Computed values

Within HISS, the vacancy–Sc complex (Vac$_{Si}$–Sc$_{Si}$) in 4H-silicon carbide (Si h site and Si k site, spin polarization 2 μB at q=-1, 3 μB at q=-2, metastable atomic arrangement at q=-1) (remark: the same atoms are lower as another defect; may be a broken-symmetry spin state; the spin is unsure; the pair isn't bound at some charges; such values missed their lab check) is found to have an emission FWHM at 0 K for electron capture in charge state -1 of 0.33 eV and an emission linewidth at 0 K for hole capture by the -2 charge state of 0.34 eV.